Compound	Functional	Result
Nb substituting for one Si atom at a depth of 1.4 Å in Si-terminated NiSi2(111)	rev-vdW-DF2	height of Nb above the clean surface's top atoms -1.40 Å; displacement of Nb from the lattice site 0.04 Å; distance from Nb to the nearest Ni 2.40 Å; distance from Nb to the nearest Si 2.64 Å; Bader charge of Nb 1.07 e; largest displacement of a host atom 0.14 Å
Si-terminated tetragonal MoSi2(112) with Nb substituted for one first-layer Si atom	rev-vdW-DF2	height of Nb above the clean surface's top atoms 0.15 Å; displacement of Nb from the lattice site 0.22 Å; distance from Nb to the nearest Mo 2.59 Å; distance from Nb to the nearest Si 2.63 Å; Bader charge of Nb 0.77 e; largest displacement of a host atom 0.16 Å